Compound & Symmetry & System & Theory & Remark & Highest optical phonon frequency at Γ [cm⁻¹] \\
\hline
MgPbSn2Te4 & P2/m & +4.5% biaxial strain in the (001) plane, other dimensions held & GGA-PBEsol & without LO-TO splitting & 142 \\
WC-type molybdenum monocarbide & - & +1% isotropic strain within the (10-10) plane & PET-OMAD-S (machine-learned potential) & without LO-TO splitting & 580 \\
Ba2Cr2OSe2F2 & I4/mmm & - & SevenNet-l3i5 (machine-learned potential) & not the ground state; without LO-TO splitting & 306 \\
Fe5Ga & Cmmm & +0.8% isotropic strain within the (001) plane & GGA-PBEsol & without LO-TO splitting & 317 \\